DFT results

pristine Mo(110), reaction Mo(NtBu)2(NMe2)2 → Mo(NtBu)(NMe2)2* + NtBu* (Mo(NtBu)2(NMe2)2 = bis(tert-butylimido)bis(dimethylamido)molybdenum) at a full inhibitor layer of acetylacetone (enol) (bound by Hacac → C5H7O2* + ½ H2; 3.3 per nm²), surface cell area 1.54 nm², p = 10 Pa
functional: transition-state theory on rev-vdW-DF2//r2SCAN+rVV10
remark: not checked against measurements; from a constrained structure, not a true saddle; its electronic state is in doubt; the inhibitors move aside, over an unknown barrier; with estimated vibrations
log10 of the rate constant of the reaction from the adsorbed state in s⁻¹ (250 °C): -55.2

amorphous HfO2 with 6.7 OH/nm², reaction O-[C4H12NSi]* + HfCp(NMe2)3 → O-Hf(C5H5)(NMe2)2* + [C4H12NSi]NMe2 (HfCp(NMe2)3 = (cyclopentadienyl)tris(dimethylamido)hafnium) at a full inhibitor layer of bis(dimethylamino)dimethylsilane (bound by SiMe2(NMe2)2 + H* → SiC4H12N* + C2H7N; 1.7 per nm²), less one molecule per cell,, surface cell area 1.19 nm², p = 10 Pa
functional: transition-state theory on HSE06-D3(BJ)//r2SCAN+rVV10
remark: not checked against measurements; from a constrained structure, not a true saddle; one patch of a glass that a learned potential made; with estimated vibrations
log10 of the rate constant of the reaction from the adsorbed state in s⁻¹ (250 °C): -13.4

amorphous SiO2 with 4.1 OH/nm², reaction O-H* + HfCpCl3 → O-HfCl3* + CpH (HfCpCl3 = trichloro(cyclopentadienyl)hafnium) at a full inhibitor layer of (dimethylamino)trimethylsilane (bound by SiMe3(NMe2) + H* → SiC3H9* + C2H7N; 2.8 per nm²), less one molecule per cell,, surface cell area 1.45 nm², p = 10 Pa
functional: transition-state theory on optB88-vdW//r2SCAN+rVV10
remark: not checked against measurements; one patch of a glass that a learned potential made; the slab has a lower form; with estimated vibrations
log10 of the rate constant of the reaction from the adsorbed state in s⁻¹ (250 °C): -1.4

TiN(111) covered by a complete O layer continuing the N sublattice, with H on one third of the O atoms, reaction O-H* + Ru(tmm)(CO)3 → O-Ru(CO)3(tmm·H)* (Ru(tmm)(CO)3 = tricarbonyl(trimethylenemethane)ruthenium) at a full inhibitor layer of trimethoxy(propyl)silane (bound by Si(nPr)(OMe)3 + H* → SiC5H13O2* + CH4O; 1.8 per nm²), surface cell area 1.62 nm², p = 10 Pa
functional: transition-state theory on optB88-vdW//r2SCAN+rVV10
remark: not checked against measurements; from a constrained structure, not a true saddle; with estimated vibrations
log10 of the rate constant of the reaction from the adsorbed state in s⁻¹ (250 °C): -2.5

amorphous Si3N4 with surface densities of 4.3 NH2 and 4.3 NH per nm², reaction [C2H3O2]* + MoOF4 → F* + [C2H3O2]MoOF3 at a full inhibitor layer of acetic acid (bound by AcOH + NH2* → C2H3O2* + NH3; 4.3 per nm²), surface cell area 1.16 nm², p = 10 Pa
functional: transition-state theory on HSE06-D3(BJ)//r2SCAN+rVV10
remark: not checked against measurements; a higher saddle may lie on the way; an unconfirmed saddle; its edge-sharing tetrahedra may be unusually reactive; its electronic state is in doubt; one patch of a glass that a learned potential made; the slab has a lower form; with estimated vibrations
log10 of the rate constant of the reaction from the adsorbed state in s⁻¹ (400 °C): -3.6

amorphous Al2O3 with 7.2 OH/nm², reaction O-H* + PH2(tBu) → O-PH2* + isobutane (PH2(tBu) = (tert-butyl)phosphine), surface cell area 1.11 nm², p = 10 Pa
functional: transition-state theory on ωB97M-V//r2SCAN+rVV10
remark: r2SCAN+rVV10 missed its lab check on sticking probabilities; one patch of a glass that a learned potential made; other bonds change too; the slab has a lower form; with estimated vibrations
log10 of the rate constant of the reaction from the adsorbed state in s⁻¹ (250 °C): -15.8

pristine Cu(111), reaction RuO4 → RuO4* (between the inhibitors) at a full inhibitor layer of butanoic acid (bound by nPrCOOH → C4H7O2* + ½ H2; 6.1 per nm²), surface cell area 1.48 nm², p = 10 Pa
functional: transition-state theory on rev-vdW-DF2//r2SCAN+rVV10
remark: not checked against measurements; from a constrained structure, not a true saddle; the adsorbed precursor is ionized, so this holds only at about one per cell; the inhibitors move aside, over an unknown barrier; the top may be a constrained point on the way into the layer; with estimated vibrations
log10 of the rate constant of the reaction from the adsorbed state in s⁻¹ (250 °C): -6.2

Si(100)-2×1:H, with a single H on every dimer atom, reaction Si-H* + GeCl4 → Si-GeCl3* + HCl, surface cell area 1.18 nm², p = 10 Pa
functional: transition-state theory on rev-vdW-DF2//r2SCAN+rVV10
remark: this method missed its lab check on sticking probabilities; other bonds change too; with estimated vibrations
log10 of the rate constant of the reaction from the adsorbed state in s⁻¹ (250 °C): -0.2

bare W(110), reaction MoCl5 → MoCl4* + Cl* at a full inhibitor layer of butylamine (bound by BuNH2 → C4H10N* + ½ H2; 6.1 per nm²), 1.48 nm² cell, gas at 10 Pa
functional: transition-state theory on optB88-vdW//r2SCAN+rVV10
remark: not checked against measurements; each molecule is taken to wait as the bound ion; from a constrained structure, not a true saddle; the adsorbed precursor is ionized, so this holds only at about one per cell; the top may be a constrained point on the way into the layer; with estimated vibrations
log10 of the rate constant of the reaction from the adsorbed state in s⁻¹ (400 °C): -12.0

pristine Ru(0001), reaction [C4H9S]* + Ru(chd)(CO)3 → [C4H9S]Ru(chd)(CO)2* + CO (Ru(chd)(CO)3 = tricarbonyl(1,3-cyclohexadiene)ruthenium) at a full inhibitor layer of butanethiol (bound by BuSH → C4H9S* + ½ H2; 5.7 per nm²), less one molecule per cell,, surface cell area 1.57 nm², p = 10 Pa
functional: transition-state theory on optB88-vdW//r2SCAN+rVV10
remark: not checked against measurements; from a constrained structure, not a true saddle; the top may be a constrained point on the way into the layer; with estimated vibrations
log10 of the rate constant of the reaction from the adsorbed state in s⁻¹ (250 °C): -23.8

amorphous TiO2 with 4.1 OH/nm², reaction Ru(tmm)(CO)3 → Ru(tmm)(CO)2* + CO (Ru(tmm)(CO)3 = tricarbonyl(trimethylenemethane)ruthenium) at a full inhibitor layer of aniline (bound by aniline + OH* → C6H6N* + H2O; 2.7 per nm²), less one molecule per cell,, surface cell area 1.46 nm², p = 10 Pa
functional: transition-state theory on HSE06-D3(BJ)//r2SCAN+rVV10
remark: not checked against measurements; an unconfirmed saddle; one patch of a glass that a learned potential made; with estimated vibrations
log10 of the rate constant of the reaction from the adsorbed state in s⁻¹ (250 °C): -2.3